## interstitial C near the interface of SiO2 on Si(001) (model 2), 1.3 Å into the Si from interface 1, bonded to 3 Si at charge +1, bonded to 3 Si at charge -2
HSE06 hybrid DFT results
remark: one site in one model; one charge is only metastable; includes a wider rearrangement of the stack; the defect moves or rebonds away from this site; this method missed its lab check
+1/0 CTL with respect to the VBM of Si: -0.01 eV
trap level depth Ec − Et for the +1/0 transition, relative to Ec of silicon: 1.14 eV
+1/0 trap level above the valence band edge of amorphous SiO2: 3.75 eV
(+1/0) charge transition level below the CBM of amorphous SiO2: 3.72 eV

## Pt(MeCp)Me3 adsorbed on fluorinated bixbyite In2O3(111), with 3.4 bridging F per nm², intact molecule, surface coverage 0.56 nm^-2
HSE06-D3//r²SCAN+rVV10 results
remark: not checked against measurements
adsorption energy (negative if bound): -1.30 eV

## reaction WOCl4* → WOCl3* + Cl* on Si-terminated tetragonal WSi2(112) precovered with 3.2 N(CH3)2 per nm², periodic surface cell of 1.24 square nanometres
RPBE//rev-vdW-DF2 results
remark: the layer rearranges into a higher form than its reference, and a lower one may exist; the reactant is unbound in this method, so this means little
activation energy (Ea) relative to the adsorbed reactant state: 1.03 eV

## rhombohedral LaAlO3 [R-3c], Ca on La's site next to interstitial H, in its lowest form at each charge
HSE06 hybrid DFT results
remark: rough, as the host's stress is far from linear; it may have changed its form; not checked against measurements
formation enthalpy change of the defect in charge state 0 with uniaxial loading along [100] to -1% strain, preferred orientation: -20 meV

## TaC [Fm-3m], Hf on Ta's site, rich limits set by the pure elements or spontaneous vacancies, ignoring other compounds
r2SCAN meta-GGA results
remark: not checked against measurements
solution energy of Hf under Ta-rich conditions, relative to bulk Hf: -1.86 eV
solution energy of Hf under C-rich conditions, relative to bulk Hf: -2.49 eV

## H/Mo3Si(110) (adatom, Si-terminated surface, preadsorbed N at 11.8 nm⁻²), periodic surface cell of 1.35 square nanometres
r²SCAN+rVV10//rev-vdW-DF2 results
remark: the same calculation in rev-vdW-DF2 missed its lab check on clean surfaces; the surface itself rearranges; the layer rearranges into a higher form than its reference, and a lower one may exist; the layer has a lower arrangement that the search missed; may include a further rebuilding of the surface
reaction energy of formation from gaseous H2: -1.07 eV
coverage-induced change in adsorption energy from the clean surface (positive if weaker): -0.93 eV

## a-HfAl2O5, reaction Al-O + H2 → Al-H + H-O of one molecule with one Al-O bond, scission of a representative 1.82 Å bond, with 5 O around the attacked aluminum and 3 Al around the leaving oxygen, whose other bonds lie 98° and 132° from it
PBE0-D3(BJ) on r²SCAN+rVV10 geometries results
remark: a learned potential made the glass
calculated E_LUMO − E_HOMO at Γ for the starting cell without the molecule: 6.57 eV
calculated Γ-point band gap of the supercell in the pre-reaction complex: 6.59 eV

## sphalerite ZnTe, Cl-for-Te substitution (Cl_{Te}), ground-state configuration in each charge state
r2SCAN meta-GGA results
remark: not checked against measurements
minimum principal component of the elastic dipole tensor, charge state +1, Fermi level at the valence band maximum (positive for expansion): -0.3 eV
intermediate principal value of the elastic dipole tensor (positive = expansive) for charge state +1, Fermi level at the VBM: -0.3 eV
highest principal component of the elastic dipole tensor, P_max (charge state +1, Fermi level at the valence band maximum, positive for expansion of the host): 2.4 eV